We ran r²SCAN+rVV10 on the (001) surface of Cu2SO4 (Fddd) (ending in CuO2 over S) and found that its specific surface energy is 0.3 J m-2. We ran DD-RSH-CAM on a Nb_Hf center in ZrHf7O16 (#1) (Wyckoff site 1a, x = 0.02, y = 0.02, z = 0.5) and found that its (0/+1) CTL above the VBM is 4.10 eV, its donor ionization energy (0/+1) is 2.85 eV, its acceptor ionization energy (-1/0) is 4.72 eV and its (-1/0) CTL below the CBM is 2.23 eV. When Pd5La(10-10) (#191) (terminated by a half-occupied layer of LaPd over Pd) is calculated with DFT (r2SCAN), the WF is 3.4 eV. When Sn on Ca's site in Ca6SnO8 (Fm-3m) (in the growth that favours it most) is calculated with r²SCAN with HSE06 band edges (remark: further charges may be stable), the energy of defect formation with the Fermi level at the gap centre is 0.16 eV. When F on O's site in cotunnite HfO2 (Pnma) (site 4c at 0.48 0.25 0.84) is calculated with r²SCAN with HSE06 band edges, the (0/+1) CTL above the VBM is 4.96 eV and the donor ionization energy (0/+1) is 0.02 eV. When SeS(001) (#1) (terminated by a half-occupied layer of Se over S, S, Se and S, from the bulk band edges) is calculated with r²SCAN+rVV10, the electron affinity is 3.7 eV. When the (112) surface of LaPtGa2Al (Imm2) (ending in Ga over LaGaAl) is calculated with DFT (r2SCAN), the WF is 4.0 eV. We ran r²SCAN with HSE06 band edges on K on Ba's site in BaSiN2 (Cmce) (in the growth that favours it most) (remark: further charges may be stable) and found that its defect formation energy ΔH_D,q (q = 0, E_F = E_V) is 1.41 eV and its defect formation energy ΔH_D,q (q = -1, E_F = E_V) is 1.76 eV. We ran hybrid DFT (HSE06) on a F_O center in Nb7LaO12 (#14) (Wyckoff site 2a, x = 0, y = 0, z = 0) (remark: further charges may be stable) and found that its (0/+1) CTL above the VBM is 0.89 eV and its donor ionization energy (0/+1) is 0.32 eV. We ran r²SCAN with HSE06 band edges on a N_Ga center in GaIn3N4 (#8) and found that its (+1/+2) CTL above the VBM is 0.98 eV, its (+1/+2) CTL below the CBM is 0.03 eV, its (0/+1) CTL above the VBM is 1.00 eV and its donor ionization energy (0/+1) is 0.01 eV. When Er on Sc's site in Ba6Sc2Al4O15 (P2/c) (in the growth that favours it most) is calculated with r²SCAN with HSE06 band edges, the energy of defect formation with the Fermi level at the gap centre is 0.13 eV. We ran hybrid DFT (HSE06) on an O_C center in cubic diamond (C) (remark: shallow levels aren't counted) and found that its q_max (most positive stable charge) is 2 e and its most negative thermodynamically stable charge state is -2 e. We ran r²SCAN with HSE06 band edges on a Mg_Ga center in luzonite-type AlGa3As4 and found that its acceptor ionization energy (-1/0) is 0.04 eV and its (-1/0) CTL below the CBM is 1.62 eV. We ran DFT (r2SCAN) on the (Sb_Si + P_Si) complex in diamond cubic Si and found that its (+1/+2) CTL above the VBM is 0.41 eV and its (0/+1) CTL above the VBM is 0.59 eV. When the (Ti_Mg + Al_Mg) complex in B1 MgO is calculated with hybrid DFT (HSE06) (remark: shallow levels aren't counted), the q_max (most positive stable charge) is 3 e and the most negative thermodynamically stable charge state is 0 e. We ran DFT (r2SCAN) on the (10-11) surface of InP3 (R-3m) (ending in In over P) and found that its specific surface energy is 0.5 J m-2. We ran r²SCAN with HSE06 band edges on an As_Ge center in alpha-cristobalite GeO2 and found that its zero-phonon line (ZPL) for hole capture at q = -1 is 3.61 eV, its relaxation energy for hole capture in charge state -1 is 1.79 eV, its ⟨ħω⟩ (h⁺ capture, initial q = -1) is 38 meV, its lower bound on the HR factor for hole capture at charge -1 is 47.3, its classical hole capture barrier (q = -1) is 0.46 eV and its luminescence band maximum for radiative capture of a hole by the defect with charge -1 is 1.82 eV. We ran r²SCAN+rVV10 with HSE06 band edges on Ce on In's site in In7AlAs8 (F-43m) (site 4a at 0 0 0, in the growth that favours it most) and found that its defect formation energy ΔH_D,q (q = +1, E_F = E_V) is 1.99 eV and its defect formation energy ΔH_D,q (q = 0, E_F = E_V) is 2.17 eV. We ran r²SCAN+rVV10 on black P(011) (terminated by P over P) and found that its isotropic surface stress f (tensile positive) is 0.0 N/m. We ran DFT (r2SCAN) on Nb4BaO6 (#123) and found that its volume is 13 Å³/atom. When hole self-trapping in Nb6LiCl19 (#51) is calculated with r²SCAN+rVV10, the self-trapping energy is 0.13 eV, the E_t − E_v is 0.47 eV and the distortion energy E_dist is 0.34 eV. When an Y_Ba center in Ba2Ge (#62) (4c (0.15, 0.25, 0.58)) is calculated with hybrid DFT (HSE06) (remark: further charges may be stable), the (0/+1) CTL above the VBM is 0.31 eV and the donor ionization energy (0/+1) is 0.00 eV. When MoCuF6(010) (#2) (terminated by F over F and F) is calculated with r²SCAN+U, the isotropic surface stress f (tensile positive) is 0.4 N/m. We ran DFT (r2SCAN) on a neutral Vac_Al center in fluorite-type Al2Pt (#225) (in the aluminum-rich limit) and found that its unrelaxed E_form is 2.53 eV and its net magnetic moment change Δμ is 0.0 μ_B. We ran DFT (r2SCAN) on the (010) surface of LuNiO3 (P21/c) (ending in 2 O over Lu) and found that its WF is 5.6 eV. When Mn2TiV3P6O24 (#146) is calculated with DFT (r2SCAN), the magnetization M is 0.1 μ_B/atom. When the (10-1) surface of Cs2CrH4F10 (P21/c) (ending in F over F and H) is calculated with r²SCAN+U, the specific surface energy is 0.2 J m-2. When a H_i center in AlGa3Sb4 (#215) is calculated with hybrid DFT (HSE06), the (-1/+1) CTL above the VBM is 0.55 eV and the (-1/+1) CTL below the CBM is 0.52 eV. We ran r²SCAN+rVV10 on CuCsBr3(011) (#20) (terminated by a half-occupied layer of Br over CuBr) and found that its specific surface energy is 0.3 J m-2. When a H_i center in SiC2N4 (#224) is calculated with r²SCAN with HSE06 band edges (remark: The perfect crystal gains by a distortion that a defect or a carrier set off in another calculation, so it is probably unstable at 0 K, and these numbers are for the undistorted form), the unpaired-electron count n_unp at a net charge of +1 is 0.00, the unpaired-electron count n_unp at a net charge of 0 is 1 and the unpaired-electron count n_unp at a net charge of -1 is 0.00. We ran DFT (r2SCAN) on the (001) surface of Sc2CoAl8 (P4/mmm) (ending in 2 Al over ScAl, 2 Al and Co) and found that its WF is 4.6 eV. When a random alloy of ScNb0.65Ta0.35O4 (P2/c) is calculated with hybrid DFT (HSE06), the calculated E_g (with SOC) is 5.25 eV, the calculated smallest direct gap is 5.26 eV and the calculated E_g bowing factor is 0.61 eV.